cubic HfAuAl (#216) was studied in r²SCAN, where its energy of formation equals -0.60 eV/atom.
Within r2SCAN+U+rVV10, Na2Fe3O6 (P-1) is found to have an energy of formation of -1.65 eV/atom.
La2NiSiO6 (R-3) was studied in r²SCAN, where its energy of formation equals -3.05 eV/atom.
AgF (P63/mmc) was studied in r2SCAN+rVV10, where its energy of formation equals -1.17 eV/atom. Experimentally, AgF (NaCl type, Fm-3m) has a formation enthalpy of -48.5 kcal/mol, or -1.05 eV/atom (298 K).
Within r²SCAN, rhombohedral CaGe(BO3)2 (#167) is found to have an energy of formation of -2.59 eV/atom.
Na2Ti2O5 (C2/m) was studied in HSE, where its energy of formation equals -2.75 eV/atom. As measured, Na2Ti2O5 (orthorhombic) has a formation enthalpy of -2513.7 kJ/mol (298 K).
trigonal LiRu (#164) was studied in r²SCAN, where its energy of formation equals 0.08 eV/atom.
Within GGA-PBEsol, rhombohedral RbTiTe2 (#166) is found to have an energy of formation of -0.81 eV/atom.
rhombohedral Bi3Sb (#166) was studied in r2SCAN+D4, where its energy of formation equals 0.00 eV/atom.
hexagonal Ta2Ga2N (#194) was studied in r²SCAN, where its energy of formation equals -0.57 eV/atom.
hexagonal SrZnOTe (#186) was studied in HSEsol, where its energy of formation equals -1.77 eV/atom.
triclinic Ta6V2Os8Ir8Zn8H (#1) (NSP calculation) was studied in r²SCAN, where its energy of formation equals -0.38 eV/atom.
orthorhombic BaAlON (#64) was studied in r2SCAN+rVV10, where its energy of formation equals -2.19 eV/atom.
Within r2SCAN+rVV10, monoclinic Sn2Te5 (#12) is found to have an energy of formation of -0.09 eV/atom.
hexagonal LaNbNi2Si2 (#187) was studied in r²SCAN, where its energy of formation equals -0.73 eV/atom.
tetragonal Mg2TeSe (#122) was studied in r²SCAN, where its energy of formation equals -1.25 eV/atom.
Within r2SCANh, orthorhombic Ca7Ta16PoO48 (#42) is found to have an energy of formation of -3.12 eV/atom.
orthorhombic InAl3N4 (#31) was studied in r²SCAN, where its energy of formation equals -1.23 eV/atom.
orthorhombic Ni5Rh2O8 (#71) was studied in r2SCAN+U, where its energy of formation equals -1.06 eV/atom.
Within r²SCAN, LiRh3O6 (I41/amd) is found to have an energy of formation of -1.08 eV/atom.
tetragonal In4AsSe3 (#139) was studied in r2SCAN+rVV10, where its energy of formation equals -0.50 eV/atom.
Within HSE, rhombohedral BaSnS2 (#148) is found to have an energy of formation of -1.35 eV/atom.
Na2Ba7Si2S7 (P31m) was studied in r²SCAN, where its energy of formation equals -1.87 eV/atom.
rhombohedral Ba4ScHfTa2O12 (#166) was studied in r²SCAN, where its energy of formation equals -3.44 eV/atom.